Computed values

PET-MAD-S 1.6 (machine-learned potential) gives a neutral V_{Ag} center (site 5 of 7) in Ag7Al3 (space group P1) (30-atom cell, Al-rich) a formation enthalpy of 0.66 eV.
DFT (r2SCAN) predicts that a neutral V_{Ta} center (site 1 of 3) in Ta6CrAlC4 (space group P-6m2) (48-atom cell, from the pure elements) has a formation enthalpy of 3.34 eV.
r2SCAN+SOC gives a neutral Zn_{La} center (site 1 of 2) in La3ZnO6 (space group Cmc21) (40-atom cell, from the pure elements) (remark: doubtful: it includes the strain energy of another functional's geometry) a formation enthalpy of 9.23 eV.
r2SCAN+rVV10+SOC predicts that a neutral H interstitial in Sb6Se4Te5 (space group P-1) (30-atom cell, from the pure elements) (remark: doubtful: it includes the strain energy of another functional's geometry) has a formation enthalpy of 0.94 eV.
hybrid DFT (HSE06) predicts that a neutral C_{i} center in MgB2C2 (space group Pnnm) (60-atom cell, from the pure elements) has a formation enthalpy of 4.63 eV.
MACE-MPA-0 (machine-learned potential) gives a neutral Gd-on-Al antisite in GdAlO3 (space group R-3c) (40-atom cell, from the pure elements) a formation enthalpy of 2.61 eV.
PET-OMAD-S (machine-learned potential) gives a neutral V_{Zn} center (next to 1 Ca, 4 Ir and 5 Zn) in CaIr4Zn8 (space group I4/mmm) (26-atom cell, from the pure elements) a formation enthalpy of 1.22 eV.
AM05 gives a neutral Al vacancy in Sr3NiAl3Ge2 (space group P31m) (27-atom cell, from the pure elements) (remark: doubtful: it includes the strain energy of another functional's geometry) a formation enthalpy of 1.30 eV.
hybrid DFT (HSE06) predicts that a neutral Zn_{i} center in MgHgZnS3 (space group P3m1) (48-atom cell, from the pure elements) (remark: doubtful: it includes the strain energy of another functional's geometry) has a formation enthalpy of 1.63 eV.
PET-MAD-S 1.6 (machine-learned potential) gives a neutral N_{i} center in SrCoSi (space group P4/nmm) (24-atom cell, from the pure elements) a formation enthalpy of -1.96 eV.
DFT (PBEsol) gives a neutral V_{Cu} center (site 1 of 3) in MgCu9In2 (space group C2/m) (36-atom cell, from the pure elements) a formation enthalpy of 0.58 eV.
DFT (PBEsol) gives a neutral V_{Si} center (site 7 of 11) in ordered Ge0.3125Si0.6875 (space group P3m1) (64-atom cell, Si-rich) (remark: doubtful: the cell, or its vacuum, may be too small for this result) a formation enthalpy of 2.63 eV.
DFT (r2SCAN) gives a neutral Sc_{Pb} center in ScPb2BiO6 (space group P21/c) (40-atom cell, from the pure elements) (remark: doubtful: the cell isn't fully relaxed) a formation enthalpy of -4.92 eV.
PET-OMat-S (machine-learned potential) gives a neutral V_{Zr} center (site 1 of 2) in Zr2TiMnS6 (space group R3) (30-atom cell, from the pure elements) a formation enthalpy of 3.63 eV.
DFT (r2SCAN) gives a neutral Ti_{Ge} center (site 2 of 2) in ordered Hf0.5Ti0.5GeO4 (space group Imm2) (24-atom cell, from the pure elements) a formation enthalpy of -4.86 eV.
DFT (LDA) predicts that a neutral V_{S} center (site 3 of 3) in ordered Hg0.25Zn0.75S0.75Te0.25 (space group R3m) (32-atom cell, from the pure elements) (remark: doubtful: it includes the strain energy of another functional's geometry) has a formation enthalpy of 5.28 eV.